Calculated properties

Compound; Space group; Functional; Volume per atom [Å³ per atom]
Ti4Mn2AlC5; P6_3/mmc, hexagonal; DFT (r2SCAN); 10.6
Ti3Ag2Ge3; P4/mmm, tetragonal; DFT (r2SCAN); 17.0
SrMn2Ge; P4/nmm; DFT (r2SCAN); 21.8
Mg5Fe2O8; P-3m1, trigonal; DFT (r2SCAN); 10.3
Rb2NiSe3; Cmcm; DFT (r2SCAN); 30.1
InTa2N2; P-3m1, trigonal; DFT (r2SCAN); 13.5
W2CuSn; P3, trigonal; DFT (r2SCAN); 19.2
Ba2AgSb; Fm-3m; r2SCAN+rVV10; 35.2
Th2HfO6; Pbcn, orthorhombic; DFT (r2SCAN); 13.9
TcOs2Sb6; Pnnm, orthorhombic; DFT (r2SCAN); 21.9
Co3Zn; Fm-3m, cubic; DFT (r2SCAN); 11.3
Mn2Co4GeAs; P4/mmm, tetragonal; DFT (r2SCAN); 11.6
MgScN; P3m1, trigonal; DFT (r2SCAN); 15.3
Nb3Fe3C; Fd-3m, cubic; DFT-PBEsol; 12.6
YNi2F7; Pnma; r2SCAN+U; 11.8
Bi3O4; P-1; r2SCAN+rVV10; 17.3